Calculated properties

## tetragonal Zn2Os2Mn4C (P4/mmm)
r²SCAN with spin-orbit coupling in second variation results
r2SCAN m_orb at the site with the largest local moment: 0.003 Bohr magnetons

## orthorhombic MgBO2F (Pca2_1)
r2SCAN meta-GGA results
density: 2.87 g/cc
energy relative to the most stable decomposition products: 111 meV per atom
energy of cohesion: 5.85 eV per atom